Simulation summary

[r²SCAN] LuOsB4 [Pbam]: compression modulus = 252 GPa
[r²SCAN] Y₂Au₄InGa₃ [P4̄m2]: compression modulus = 104 GPa
[r²SCAN] SrPdCuGa₂ [P4/nmm]: compression modulus = 70 GPa
[r²SCAN] LaPdPtIn [P6̄m2]: compression modulus = 98 GPa
[r²SCAN] RuOF3 [P212121]: compression modulus = 38 GPa
[r²SCAN] SrPd4CuSn2 [R-3m]: compression modulus = 82 GPa
[r²SCAN] Mn₂Ru(CN)₆ [P3̄1m]: compression modulus = 70 GPa
[r²SCAN+rVV10] La₃AuGeSe₇ [P6₃]: compression modulus = 60 GPa
[r²SCAN] CoNiIrGa [F4̄3m]: compression modulus = 212 GPa
[r²SCAN] Ba₅Ti₂N₆ [P1̄]: compression modulus = 64 GPa
[r²SCAN] SrCa3Ga4 [P4/mmm]: compression modulus = 40 GPa
[r²SCAN] TiRh4Zn3 [P4/mmm]: compression modulus = 204 GPa
[r²SCAN] Hf₃Zn₇Al₂ [R3̄m]: compression modulus = 118 GPa
[r²SCAN] Pd4Ge [Cmmm]: compression modulus = 163 GPa
[r²SCAN] Y₂ZrP₃ [I4/mmm]: compression modulus = 105 GPa
[r²SCAN] Na₂Cd₂TeO₆ [C2/m]: compression modulus = 68 GPa
[r²SCAN] Y₂RuSi₂ [C2/m]: compression modulus = 108 GPa
[r²SCAN] V2Fe3Ni3 [Pmmm]: compression modulus = 177 GPa
[r²SCAN] ZrPd₆Zn [P4/mmm]: compression modulus = 175 GPa
[r²SCAN] Sn₃O₄ [P4₂/mbc]: compression modulus = 65 GPa
[r²SCAN] CaGe2O5 [P-1]: compression modulus = 136 GPa
[r²SCAN] MnP-type PtGe [Pnma]: compression modulus = 161 GPa
[r²SCAN] BaCu2In [R-3m]: compression modulus = 49 GPa
[r²SCAN+rVV10] NiCoMnS₃ [P2₁/m]: compression modulus = 34 GPa